First-principles data

clean TiN(100) vs. a-SiO2 with 4.1 OH/nm², initial uptake of (cyclopentadienyl)tris(dimethylamido)zirconium with no inhibitor, gas-phase precursor at a pressure of 10 Pa by transition-state theory on rev-vdW-DF2//r2SCAN+rVV10 (no better than guessing on published processes) (remark: this method missed its lab check on sticking probabilities; first steps on ideal surfaces, not a film's selectivity; one patch of a glass that a learned potential made; the limits are for a further step that takes 1 s or no time; the slab has a lower form; this approach missed its lab check on selectivity; uptake on SiO2 may be too high; uptake on TiN(100) may be too high) -> lower end of the estimated range of log10 of the TiN(100) versus SiO2 uptake-rate ratio at 350 °C -3.7, upper limit of the common logarithm of the ratio of the uptake rate on the (100) surface of TiN to that on SiO2 at 350 °C -2.7